{"compound": "normal Si–Si bond in the vicinity of the Si0.5Ge0.5(001)/SiO2 interface (Si0.5Ge0.5 at the in-plane lattice constant of Si)", "system": "1.6 Å into the Si0.5Ge0.5 from interface 1, total charge 0, reaction: Si-Si + NH3 → Si-NH2 + H-Si", "method": "r²SCAN+rVV10", "remark": "one path at one site in one model; an end point may not be fully relaxed; the start differs between HSE06 and r2SCAN; not checked against measurements", "EIS relative to neutral site + NH3(g) [eV]": 0.08}
{"compound": "O vacancy near the SiO2/Si0.75Ge0.25(001) interface, with Si0.75Ge0.25 strained to Si", "system": "0.9 Å into the Si0.75Ge0.25 from interface 1, total charge 0, reaction: among the atoms of Si-Si + NH3, a step that breaks N-H and forms Si-H", "method": "HSE", "remark": "one path at one site in one model; not checked against measurements", "EIS relative to neutral site + NH3(g) [eV]": -0.13, "relative energy of the final state (zero: separated neutral site and NH3 gas molecule) [eV]": -0.47}